Simulation summary

compound & case & functional & remark & shortest distance from the molecule's Hf to an inhibitor's H [Å] & height of the precursor's Hf above the undisturbed layer's top heavy atom [Å] & net Bader charge of the adsorbed molecule [e] \\
\hline
bare ruthenium(0001) & HfCl4 adsorbed on a full inhibitor layer of (dimethylamino)trimethylsilane (bound by SiMe3(NMe2) → SiC5H14N* + ½ H2; 1.9 per nm²), 1.57 nm² cell & r2SCAN+rVV10 & it binds more strongly between the inhibitors & 3.05 & 2.2 & -0.01 \\
bare tungsten(110) & HfCl4 adsorbed on a full inhibitor layer of isopropanol (bound by iPrOH → C3H7O* + ½ H2; 4.0 per nm²), less one molecule per cell,, 1.48 nm² cell & r2SCAN+rVV10 & - & 3.06 & 3.0 & -0.02 \\